Simulation summary

Pb2Zn4S5Se in R3m, on the lattice of Hg2Zn4S5Se by hybrid DFT (HSE06) => minimum optical phonon frequency ω_min at the Γ point (imaginary modes negative) -45.19 cm-1
GaIn3P4 in P3m1 by DFT (PBEsol) => minimum optical phonon frequency ω_min at the Γ point (imaginary modes negative) 44.72 cm-1
MgPb4Se4Te in Imm2, on the lattice of Hg4MgSe4Te by DFT (r2SCAN) => minimum optical phonon frequency ω_min at the Γ point (imaginary modes negative) -78.54 cm-1
Ag2ZnSiS4 in Pc, -2% uniaxial strain along [001] by MACE-MPA-0 (machine-learned potential) => minimum optical phonon frequency ω_min at the Γ point (imaginary modes negative) 29.56 cm-1
pyrochlore Ti2Lu2O7, +1% biaxial strain in the (001) plane by r2SCAN+D3(BJ)-ATM => minimum optical phonon frequency ω_min at the Γ point (imaginary modes negative) -28.66 cm-1, one-third of the trace of the high-frequency dielectric tensor 5.479, orientationally averaged refractive index in the long-wavelength limit 2.341, birefringence (ne − no) -0.015
AgSrO2 in C2/m, +1.2% uniaxial strain along [001] by r2SCAN+D3(BJ) => minimum optical phonon frequency ω_min at the Γ point (imaginary modes negative) 61.77 cm-1
AlWNb6 in Pm-3 by PET-MAD-S 1.6 (machine-learned potential) => minimum optical phonon frequency ω_min at the Γ point (imaginary modes negative) 107.5 cm-1
Rh5Ni in P4/mmm, -1% uniaxial strain along [001] by MACE-MPA-0 (machine-learned potential) => minimum optical phonon frequency ω_min at the Γ point (imaginary modes negative) 96.49 cm-1
Hg3Cd3Se5Te in P3m1 by PET-OMat-S (machine-learned potential) => minimum optical phonon frequency ω_min at the Γ point (imaginary modes negative) 15.56 cm-1
SnMg2GeO6 in C2/m by SevenNet-l3i5 (machine-learned potential) => minimum optical phonon frequency ω_min at the Γ point (imaginary modes negative) 72.57 cm-1
β-oxalic acid (C2H2O4) by rVV10 => minimum optical phonon frequency ω_min at the Γ point (imaginary modes negative) 69.38 cm-1
BaPdO3 in P63mc, +2.4% uniaxial strain along [11-20], other dimensions held by DFT (r2SCAN) => minimum optical phonon frequency ω_min at the Γ point (imaginary modes negative) 75.41 cm-1, one-third of the trace of the high-frequency dielectric tensor 5.202, orientationally averaged refractive index in the long-wavelength limit 2.281
CuFr5O2Po in P4/mmm, +1.5% uniaxial strain along [110] by DFT (r2SCAN) => minimum optical phonon frequency ω_min at the Γ point (imaginary modes negative) 25.92 cm-1
TaHf in Fd-3m, on the lattice of HfW by hybrid DFT (HSE06) => minimum optical phonon frequency ω_min at the Γ point (imaginary modes negative) -85.80 cm-1
rock-salt MgO, -0.8% uniaxial strain along [110] by DFT (PBEsol) => minimum optical phonon frequency ω_min at the Γ point (imaginary modes negative) 378.8 cm-1
VBiO4 in C2/m, on the lattice of InVO4 by hybrid DFT (HSE06) => minimum optical phonon frequency ω_min at the Γ point (imaginary modes negative) -92.73 cm-1
LiNaK2S2 in P-4m2 by DFT (PBEsol) => minimum optical phonon frequency ω_min at the Γ point (imaginary modes negative) 92.92 cm-1, one-third of the trace of the high-frequency dielectric tensor 3.648, orientationally averaged refractive index in the long-wavelength limit 1.910, birefringence (ne − no) -0.008
PbHgAg2Te4 in I-42m by DFT (PBEsol) => minimum optical phonon frequency ω_min at the Γ point (imaginary modes negative) 25.77 cm-1
Al2GaAs3 in I-4m2 by DFT (r2SCAN) => minimum optical phonon frequency ω_min at the Γ point (imaginary modes negative) 78.93 cm-1, direction-averaged lattice contribution to the thermal conductivity at 300 K 45.26 W/m·K, κL (⊥ c, 300 K) 49.68 W/m·K, orientation-averaged phonon thermal conductivity at 300 K for isotopically pure material 45.91 W/m·K
Al3Co2Mg in P4/mmm by DFT (PBEsol) => minimum optical phonon frequency ω_min at the Γ point (imaginary modes negative) 119.0 cm-1
CdMgSSe in P3m1, -0.5% biaxial strain in the (0001) plane by DFT (r2SCAN) => minimum optical phonon frequency ω_min at the Γ point (imaginary modes negative) 58.15 cm-1, direction-averaged lattice contribution to the thermal conductivity at 300 K 9.678 W/m·K, κL (⊥ c, 300 K) 10.79 W/m·K, lattice thermal conductivity in the c direction at 300 K 7.452 W/m·K, orientation-averaged phonon thermal conductivity at 300 K for isotopically pure material 10.02 W/m·K
PbHf2 in I4/mmm by DFT (PBEsol) => minimum optical phonon frequency ω_min at the Γ point (imaginary modes negative) 121.2 cm-1
In2Cs in Imma by DFT (LDA) => minimum optical phonon frequency ω_min at the Γ point (imaginary modes negative) 41.51 cm-1
HfCu2Rb2S4 in C222, +1.5% uniaxial strain along [001] by DFT (r2SCAN) => minimum optical phonon frequency ω_min at the Γ point (imaginary modes negative) 52.53 cm-1